DFT results

compound & symmetry & case & method & remark & result \\
\hline
tetragonal Pt1 Ru2 Zr3 & P4/mmm & (001) in-plane biaxial strain of +3% & GGA-PBEsol & - & volume 18 Å³/atom \\
monoclinic La2 Mo4 O15 & P2$_{1}$/c & - & r²SCAN & - & calculated smallest direct gap 3.673 eV \\
orthorhombic Au2 Ni3 Pd1 Ta2 & I2$_{1}$2$_{1}$2$_{1}$ & - & EAM (force field) & - & highest zone-centre vibration of the computed cell 222.9 cm⁻¹; energy relative to the C222 order 10.32 meV/atom \\
triclinic Al4 Ca1 Cd4 N8 Sr1 & P1 & in the SrCaMg$_{4}$Al$_{4}$N$_{8}$ lattice & HSE06 & - & calculated band gap 2.2 eV \\
Ag5Ni4 & I4/mmm & - & EAM (force field) & - & bulk modulus 104 GPa \\
Nb2NiPt & P2/m & -0.75% biaxial strain in the (001) plane & CHGNet 0.3.0 (machine-learned potential) & - & energy relative to the unstrained cell 0.026 meV/atom; mean in-plane stress, positive in tension -0.160 GPa \\
tetragonal Co3 Cr1 V4 & P4/mmm & - & SevenNet-l3i5 (machine-learned potential) & - & volume 12 Å³/atom \\
orthorhombic Al1 Ca2 Sn3 Zn4 & C222 & - & LDA & doubtful & density of states within about 0.2 eV of the Fermi level 0.232 states/eV per atom \\